Computed values

monoclinic In₅AlSb₆ in Pm, No. 6, neutral antimony vacancy (V_Sb) (site 1 of 6), 24-atom cell, chemical potentials of the pure elements | LDA (remark: doubtful) | formation energy E_f: 2.23 eV
monoclinic ordered Si₀.₅Ge₀.₅ in C2/c, No. 15 | r²SCAN | a-axis length: 9.583 Å | unit-cell parameter b: 6.800 Å | c lattice constant: 6.787 Å | D_calc: 4.263 g/cc | average nearest-neighbour interatomic distance: 2.372 Å | conventional unit cell angle β: 134.8 degrees
trigonal MnZnTe₂ in P3̄m1, No. 164, (101̄0) slab, 14.2 Å thick film | LDA | work function: 5.04 eV
rhombohedral PbSnS₂ in R3̄m, No. 166, neutral antisite tin on the lead sublattice (Sn_Pb), 28-atom cell, chemical potentials of the pure elements | PBEsol (remark: doubtful: it includes the strain energy of another functional's geometry) | formation energy E_f: 0.26 eV
trigonal Ca₂SbCl in P3m1, No. 156 | PBEsol | average electron effective mass: 0.34 m₀
ZrSnS₄, nanosheet | PBEsol | calculated energy band gap: 0.23 eV
tetragonal Cs₂PbGeI₂Br₄ in I4/mmm, No. 139 | PET-OMat-S (machine-learned potential) | enthalpy of formation: -1.24 eV per atom
cubic Fe₄Co₃Pd in Im3̄m, No. 229 | PBE | D(E) averaged from about 0.4 eV below to about 0.4 eV above EF: 0.930 states/eV per atom | spin polarization near EF: -68.52 % | largest atomic spin magnetic moment: 2.735 μ_B
trigonal GaAl₃In₂N₆ in P3m1, No. 156, zinc dopant on a gallium site (Zn_Ga), sublattice concentration 1/4 | PBE | energy of substitution: 2.02 eV
rhombohedral ordered In₀.₂Ga₀.₈As in R3m, No. 160, (112̄0) slab, 4.1 Å thick film | LDA | electron affinity χ: 3.77 eV
NiAs-type NiSb, neutral nickel vacancy (V_Ni), supercell of 48 atoms | LDA | D(E) averaged from about 0.4 eV below to about 0.4 eV above EF: 0.607 states/eV per atom
orthorhombic ordered Sn₀.₅Ge₀.₅Se in Pmc2₁, No. 26, nanosheet, 3-layer stack | rVV10 (remark: doubtful) | cleavage energy Ecl: 0.57 J/m^2